Computed values

compound  case  functional  net Hirshfeld charge on the Mo atom [e]  unpaired spin population on molybdenum from Hirshfeld analysis
gaseous Mo(NH3)⁻  sextet, in loosely held pieces, anion of: amminemolybdenum  ωB97X-D3(BJ)  -0.88  4.98